First-principles data

hexagonal GaN, Bi(Ga) defect, 1-in-18 replacement by DFT (r2SCAN) => unit-cell edge length a 3.216 Å, c 5.263 Å, average nearest-neighbor distance at the 4-coordinate dopant site 2.282 Å, relative change in mean atomic volume 3.668 %
L12 Co3Ti, Re(Co) defect, Re doping level: 16.7% by DFT (LDA) => DOS within ~0.4 eV of E_F 1.266 states/eV per atom, total magnetization of the cell 0.000 μB, largest local magnetic moment (spin contribution) 0.000 μB
CdCs2F4 in I4/mmm, No. 139 by hybrid DFT (HSE06) => unit-cell edge length a 4.522 Å, c 14.81 Å, density 4.982 g cm⁻³, mean nearest-neighbour distance 2.457 Å, mean nearest-neighbour (NN) distance of cadmium for a coordination number of 6 2.246 Å
Cu2NiSr in R-3m, No. 166, (10-10) facet, film thickness 7.1 Å by SCAN+rVV10 (remark: doubtful: it includes the strain energy of another functional's geometry) => γ_surf 1.47 J m-2
N2Zr3 in Immm, No. 71 by DFT (r2SCAN) => DOS within ~0.4 eV of E_F 0.412 states/eV per atom, shear modulus (VRH average) 112.8 GPa, E_VRH 283.0 GPa, polycrystalline Poisson's ratio ν (Hill average) 0.255, polycrystalline longitudinal elastic wave velocity v_l 7.082 km/s, v_t (polycrystal) 4.061 km/s
Al4InN8Sc3 in Cm, No. 8, Sn(Al) defect (site 4 of 4), 1-in-8 replacement by DFT-PBEsol => energy of substitution 3.85 eV
RuIrPd in P3m1 by DFT (r2SCAN) => theoretical energy band gap 0.00 eV
Ga2ScZn2 in I4/mmm, No. 139, Tl(Ga) defect, 1-in-10 replacement by DFT-PBEsol => energy of substitution 1.25 eV